First-principles data

| Formula | System | Functional | Remark | Result |
|---|---|---|---|---|
| gaseous ZnEt2(NMe3) | name: diethyl(trimethylamine)zinc | ωB97M-V without VV10//ωB97X-D3(BJ) | not checked against measurements | isotropic static electronic polarizability 18.8 Å3 |
| scandium-doped ZrO$_{2}$ in the polar Pca2_1 phase, Sc on 6.25% of cation sites with compensating V_O on 1.56% of O sites | (001) film, biaxial strain ε = -3%, one quasi-random cation arrangement in a Zr$_{30}$Sc$_{2}$O$_{63}$ cell | r²SCAN | not checked against measurements | direction-averaged clamped-strain static permittivity 23.5; low-frequency dielectric constant along the growth direction at constant strain 27.4; one third of the trace of the optical dielectric tensor 5.00; long-axis (a) static dielectric constant, strain-clamped 19.7; static dielectric constant along b at fixed strain 23.3; ε$_{33}$^S (static, polar axis c) 27.4 |
| amorphous Al2O3 with 7.2 OH per nm² | Cl atom (bonded to Si; Cl-Si 2.18 Å; one of 2 alike) of intact adsorbed SiCl4, coverage 0.90 per nm² | r2SCAN+rVV10 | one small patch, and a learned potential made the glass; the surface is metastable, as it has a lower form; a bond of the surface opens | z coordinate relative to the highest non-hydrogen atom of the slab without adsorbate 2.6 Å |
| Cu(111) (clean surface) | reaction Hf(NO3)4 → HfN4O12* (with its ring open) at a full inhibitor layer of acetylacetone (enol) (bound by Hacac → C5H7O2* + ½ H2; 2.7 per nm²), less one molecule per cell,, A = 1.48 nm² per cell | optB88-vdW//r2SCAN+rVV10 | not checked against measurements | energy change of reaction from isolated reactants to adsorbed products -3.09 eV |
| Ge–Si bond cleavage in GeH(SiH$_{3}$)F-SiH$_{3}$ (a cluster model of SiGe) by HF$_{2}$⁻ in aqueous solution | 1 M etchant, 3 more waters treated explicitly, associative channel | PBE0-D3(BJ)/SMD//B3LYP-D4 | this method missed its lab check; no saddle was found, so a constrained structure stands in for it | ΔG of TS2 vs. separated reactants (Ge–Si cleavage, 25 °C) 150.8 kJ/mol |
| N dangling bond (backed by two Si) near the interface of SiO2 on Si3N4 (model 2) | 5.1 Å into the a-Si$_{3}$N$_{4}$ from interface 1 | HSE06 | one site in one model; the glass itself may hold the carrier; this method missed its lab check; includes rebonding | vertical transition level relative to the a-Si$_{3}$N$_{4}$ valence band maximum, q = +1 → 0 4.14 eV; relaxation energy after the vertical transition from charge +1 to 0 3.85 eV; configuration coordinate displacement ΔQ for the +1/0 transition 5.8 amu^½ Å |
| interstitially incorporated Ru in amorphous HfAl$_{2}$O$_{5}$ | +2 charge state, average over supercells | DD-PBE0 on r2SCAN geometries | not checked against measurements; a learned potential made the glass; an electronic state is unsure | energy barrier to migrate 10 Å from the most stable site 3.38 eV |
| acid dissociation [HfCl$_{3}$(OH)(H$_{2}$O)$_{2}$] ⇌ [HfCl$_{3}$(OH)$_{2}$(H$_{2}$O)]⁻ + H⁺ in water | - | ωB97M-V/C-PCM//B3LYP-D4 with no outer waters and a literature proton hydration energy | the same calculation in ωB97M-V/SMD missed its lab check | −log₁₀ K$_{a}$ (T = 25 °C) -2.6 |